Nb2WTiC4 (Cm, #8) | PET-OMat-S (machine-learned potential) | bulk modulus: 267 GPa
HfSc2Mn3Ge3 (Amm2, #38) | GGA-PBEsol | bulk modulus: 131 GPa
TlIn4Br3I2 (C2/m) | GGA-PBEsol | bulk modulus: 16 GPa
BaLaIr2Ge6 (Amm2) | r²SCAN | bulk modulus: 101 GPa